Within rev-vdW-DF2//r²SCAN+rVV10, the reaction O-InMe2* + H → O-InMe* + CH4 (ligand's removal by a hydrogen atom; following O-H* + InMe3 → O-InMe2* + CH4; the grafted In is bonded to one O and one OH of the surface) on α-cristobalite SiO2(101) with 4.9 single silanols per nm² (1.63 nm² cell) (remark: not checked against measurements; a lower path may exist; an electron probably moves, or a bond changes, on adsorption; the surface has already gained unpaired spins) is found to have an activation barrier (from the adsorbed state) of 0.16 eV.